When orthorhombic Ag3Cu3Sn2 in Pmm2 (+0.75% shear strain between [010] and [100]) is calculated with PBE, the DOS near E_F (about ±0.2 eV) is 0.282 states/eV per atom, the energy relative to the unstrained structure is 0.125 meV/atom and the shearing stress is 0.300 GPa. When orthorhombic MnCoPd3Ni3 in Pmm2 is calculated with PBEsol, the DOS near E_F (about ±0.2 eV) is 1.127 states/eV per atom, the degree of spin polarisation around E_F is -70.33 % and the max. atomic spin moment m_s is 3.659 μ_B. We ran PBE+SOC on tetragonal tungsten digermanide in I4/mmm and found that its DOS near E_F (about ±0.2 eV) is 0.276 states/eV per atom and its avg. Fermi velocity v_F is 4.540 10⁵ m/s. When orthorhombic SrGa2Al2 in Imm2 is calculated with r2SCAN, the DOS near E_F (about ±0.2 eV) is 0.208 states/eV per atom. When hexagonal niobium arsenide in P6_3/mmc is calculated with PBE, the DOS near E_F (about ±0.2 eV) is 0.420 states/eV per atom, the avg. Fermi velocity v_F is 2.866 10⁵ m/s, the G_VRH is 90.36 GPa, the E_VRH is 226.8 GPa, the elastic stiffness coefficient c11 is 201.4 GPa and the elastic stiffness coefficient c12 is 99.20 GPa. When rhombohedral Ga4AlP2Bi3 in R3m is calculated with LDA, the DOS near E_F (about ±0.2 eV) is 0.139 states/eV per atom. When LaH2 in Fm-3m (on the lattice of LuH2) is calculated with PBEsol, the DOS near E_F (about ±0.2 eV) is 0.219 states/eV per atom and the avg. Fermi velocity v_F is 7.271 10⁵ m/s. When hexagonal Ni2Co3Al5 in P-6m2 (on the lattice of Ru2Co3Al5) is calculated with LDA, the DOS near E_F (about ±0.2 eV) is 0.973 states/eV per atom, the degree of spin polarisation around E_F is -59.31 % and the max. atomic spin moment m_s is 1.740 μ_B. When hexagonal Nb3Co3GeSi2 in P-6 is calculated with LDA, the DOS near E_F (about ±0.2 eV) is 0.885 states/eV per atom. When trigonal TiSnTe4 in P3m1 is calculated with PBE+D3(BJ), the DOS near E_F (about ±0.2 eV) is 0.572 states/eV per atom. When monoclinic MoCrSi2 in P2_1 (-1.6% biaxial strain in the (001) plane) is calculated with r2SCAN, the DOS near E_F (about ±0.2 eV) is 0.504 states/eV per atom and the degree of spin polarisation around E_F is 21.05 %. We ran PBEsol on CsCl-type InRh and found that its DOS near E_F (about ±0.2 eV) is 0.565 states/eV per atom and its avg. Fermi velocity v_F is 4.039 10⁵ m/s. When TiTa3NbC5 in R3m (-3% uniaxial strain along [0001]) is calculated with r2SCAN, the DOS near E_F (about ±0.2 eV) is 0.266 states/eV per atom. When tetragonal AgAlHf2O6 in P4/mmm is calculated with PBE (remark: doubtful), the DOS near E_F (about ±0.2 eV) is 0.163 states/eV per atom. When hexagonal Ti4ZnGeC2 in P-6m2 (+2% biaxial strain in the (10-10) plane, other dimensions held) is calculated with PBEsol, the DOS near E_F (about ±0.2 eV) is 0.514 states/eV per atom. We ran r2SCAN on Al3In in I4/mmm and found that its DOS near E_F (about ±0.2 eV) is 0.422 states/eV per atom and its avg. Fermi velocity v_F is 14.85 10⁵ m/s.